crystal  symmetry  theory  remark  formation energy [eV/atom]
Al$_{4}$Co$_{3}$Rh  P4/mmm, tetragonal  rSCAN  doubtful: it includes the strain energy of another functional's geometry  -0.7
Cs3TaS4  I-42m  HSE06 hybrid DFT  -  -1.3
BiBaTe$_{2}$F  C2/m, monoclinic  rVV10  -  -1.7
TiAsTe4  P2/m  rVV10  doubtful: it includes the strain energy of another functional's geometry  -0.2
Cu9In2Ge  P4/mmm  MACE-MPA-0 (machine-learned potential)  -  0.0
AuRuNiSi3  Pm  TM  doubtful: it includes the strain energy of another functional's geometry  -0.4
Co$_{2}$B  Pnma, orthorhombic  SevenNet-l3i5 (machine-learned potential)  doubtful: it relaxed to a cell whose proportions differ from the given one's by over 8%  -0.3
U$_{2}$KS$_{6}$  Immm, orthorhombic  r2SCAN meta-GGA  doubtful: this method may have relaxed the cell to another structure than the given one  -1.5
CrPtF6  P-31c  r2SCAN meta-GGA  -  -2.1
AlCoRuTi  Pmmm, orthorhombic  BEEF-vdW  doubtful: it includes the strain energy of another functional's geometry  -0.7
Ag$_{5}$Se$_{2}$Cl  C2/m, monoclinic  HSE06 hybrid DFT  -  -0.3
AlGa$_{4}$Fe  I4/mcm, tetragonal  WC  doubtful: it includes the strain energy of another functional's geometry  -0.1
Cd$_{4}$Rb$_{3}$CsO$_{2}$Se$_{4}$  P1, triclinic  HSE06 hybrid DFT  doubtful: it includes the strain energy of another functional's geometry  -1.1
VSn$_{3}$N  C2/m, monoclinic  r2SCAN meta-GGA  doubtful: the cells may differ in a second way, such as a distortion that only some of them made, so their differences needn't come from the stated change  0.0
CuCoRhTa  F$\bar{4}$3m, cubic  RPA@PBEsol  doubtful: it includes the strain energy of another functional's geometry  -0.2
SnIn$_{4}$S$_{4}$  Pa$\bar{3}$, cubic  HSE06 hybrid DFT  -  -0.6
Al$_{3}$B$_{2}$Sb$_{3}$As$_{2}$  R3m, rhombohedral  HSE06 hybrid DFT  doubtful: it includes the strain energy of another functional's geometry  0.1
Co$_{4}$Fe$_{4}$SiGe$_{3}$  Cm, monoclinic  HSE06 hybrid DFT  doubtful: it includes the strain energy of another functional's geometry  0.0
C2N4O4Se3  C2/c  SevenNet-0+D3(BJ) (machine-learned potential)  -  0.2
Ag$_{2}$Ni$_{3}$Rh  Amm2, orthorhombic  BEEF-vdW  doubtful: it includes the strain energy of another functional's geometry  0.3
InAgSiSe$_{4}$  I$\bar{4}$, tetragonal  r²SCAN-L  -  -0.5
Ga$_{3}$In$_{2}$As$_{2}$Sb$_{3}$  R3m, rhombohedral  r2SCAN meta-GGA  -  -0.3
VAgS$_{2}$  P6$_{3}$/mmc, hexagonal  WC  doubtful: it includes the strain energy of another functional's geometry  -0.7
Mg$_{2}$Be$_{4}$SeTe$_{5}$  Cm, monoclinic  PET-OMAD-S (machine-learned potential)  -  -0.5